Compound  Symmetry  Functional  Result  lab value
RbCuZnSe<sub>2</sub>  Cmme  r2SCAN + spin-orbit coupling  spin splitting ΔE<sub>VB</sub> 0.00 meV; k-linear spin-splitting coefficient of the valence band 0.00 eV Å; conduction band spin-splitting energy 0.00 meV; spin-splitting parameter α of the conduction band 0.00 eV Å  -
MoIr  P4/mmm  r2SCAN meta-GGA  Mo 4d partial density of states at the Fermi level per eV per Mo atom 0.50; Ir 5d partial density of states at the Fermi level per eV per Ir atom 0.30  -
WTeSe  C2/m  r2SCAN+rVV10  CIE L* 65; CIELAB a* 1; b* (CIELAB color) -4; CIELAB chroma 4  -
YTi<sub>4</sub>Co<sub>5</sub>  P4/mmm  r2SCAN meta-GGA  resistivity–mean free path product along the worst axis 21.9 ×10⁻¹⁶ Ω m²; current spin polarization 66 %  -
kamchatkite KCu<sub>3</sub>O(SO<sub>4</sub>)<sub>2</sub>Cl  Pnma  r2SCAN shifted to the HSE06 gap  refractive index n (λ → ∞) 1.74; high-frequency dielectric constant 3.04; real part of the complex refractive index at 589 nm 1.79; long-wavelength refractive-index anisotropy 0.063; optical anisotropy Δn (589 nm) 0.065; Abbe value 21  KCu3O(SO4)2Cl (kamchatkite, Pna21): refractive index = 1.759 (at 589 nm, greatest principal value)
CsTlSc2Br8  R-3  r2SCAN+rVV10  hole eff. mass (ab plane) 6.3 m_0; c-axis hole effective mass 31 m_0  -
Zr<sub>4</sub>CoSi  I422  r2SCAN meta-GGA  computed band-gap energy 0.00 eV  -
Rb<sub>3</sub>Y<sub>3</sub>PuO<sub>8</sub>  R-3m  HSE06 hybrid DFT  computed band-gap energy 3.32 eV  -
HfPdAl  P-62m  r2SCAN meta-GGA  K<sub>0</sub> 155 GPa  -
La5Sn2OSe  P4/mmm  r2SCAN+rVV10  CIE L* 69; CIELAB a* 0.00; b* (CIELAB color) 4; CIELAB chroma 4  -
ordered Hf<sub>0.5</sub>Ti<sub>0.5</sub>Cr<sub>2</sub>  F-43m  r2SCAN meta-GGA  K<sub>0</sub> 206 GPa  -
V<sub>4</sub>CP<sub>2</sub>N  P-3m1  r2SCAN meta-GGA  resistivity–mean free path product along the worst axis 12.6 ×10⁻¹⁶ Ω m²  -
C<sub>9</sub>H<sub>13</sub>Cl<sub>2</sub>N<sub>3</sub>O<sub>4</sub>PtS  P-1  r2SCAN+rVV10  average Bader volume of Cl 31.3 Å³  -
Ba3Al2Sb4  Pnma  r2SCAN+rVV10 shifted to the HSE06 gap  refractive index n (λ → ∞) 3.22; high-frequency dielectric constant 10.4; real part of the complex refractive index at 589 nm 4.05; long-wavelength refractive-index anisotropy 0.119; optical anisotropy Δn (589 nm) 0.358; optical absorption edge at 1 μm⁻¹ (direct transitions only) 1.33 eV  -
AlRu<sub>2</sub>O<sub>6</sub>  P321  r2SCAN meta-GGA  Al 3p partial density of states at the Fermi level per eV per Al atom 0.008; Ru 4d partial density of states at the Fermi level per eV per Ru atom 0.51; O 2p partial density of states at the Fermi level per eV per O atom 0.078  -
PaSiO<sub>4</sub>F  C2/m  r2SCAN meta-GGA  r2SCAN band gap without spin-orbit coupling 3.18 eV  -